- Sc2GaAl3P6 [P31m, no. 157]: GGA-PBEsol bulk elastic modulus 77 GPa
- Mg3ZnSTe3 [R3m, no. 160], cell parameters taken from Cd3ZnSTe3: HSE calculated bandgap energy 2.14 eV
- BaAgGa3 [I4mm, no. 107]: r2SCAN+D3(BJ) volume 22.6 Å3/atom
- TaMoN2 [Pmm2]: LDA+SOC DOS within ~0.2 eV of EF 0.385 states/eV per atom, mean carrier speed at the Fermi energy 4.387 10⁵ m/s
- CoPt2Al4 [R-3m, no. 166], biaxially strained by +2.4% in the (0001) plane, cell otherwise fixed: r²SCAN DOS within ~0.2 eV of EF 0.165 states/eV per atom, E_strained − E_unstrained 20.55 meV/atom, mean in-plane stress (negative in compression) 8.906 GPa
- Mn2RhGe [P4/mmm, no. 123]: PET-OMat-S (machine-learned potential) bulk elastic modulus 117 GPa
- PtNi4 [I4/m, no. 87], uniaxially strained by -4.5% along [110]: SevenNet-0 (machine-learned potential) minimum optical phonon frequency ω_min at the Γ point (imaginary modes negative) 131.8 cm⁻¹
- RaBaSrSe3 [C2/m]: HSE average distance between Sr and its 6 nearest neighbours 3.226 Å, average distance between Ba and its 6 nearest neighbours 3.281 Å
- Au2HgSnSeTe3 [Cm, no. 8]: LDA (VWN) DOS within ~0.2 eV of EF 0.169 states/eV per atom
- ordered Hf0.5Ti0.5Mn2 [F-43m, no. 216]: AM05 volume 12.8 Å3/atom
- cubic zinc(II) sulfide, under biaxial strain of +0.8% in the (110) plane: DD-RSH-CAM calculated bandgap energy 3.94 eV; vs expt.: unstrained ZnS (cubic, F-43m): band gap 3.8 eV (single crystal)
- BaSrMgMoO6 [F-43m], at 10 GPa: r²SCAN (remark: without LO-TO splitting) highest phonon wavenumber at q = 0 (without LO–TO splitting) 863 cm⁻¹